Simulation summary

We ran transition-state theory on rev-vdW-DF2//r2SCAN+rVV10 (no better than guessing on published processes) on the initial uptake of Mo(CO)6 with no inhibitor on bare Mo(110) versus β-Si3N4(0001) with 6.0 Cl and 6.0 NH per nm² (precursor at 10 Pa) (remark: this method missed its lab check on sticking probabilities; first steps on ideal surfaces, not a film's selectivity; this approach missed its lab check on selectivity; uptake on Mo(110) may be too high) and found that its log10 of the uptake rate on Mo(110) over that on chlorinated Si3N4 (150 °C) is 19.2, its log10 of the uptake rate on Mo(110) over that on chlorinated Si3N4 (250 °C) is 16.1 and its log10 of the uptake rate on Mo(110) over that on chlorinated Si3N4 (350 °C) is 14.0.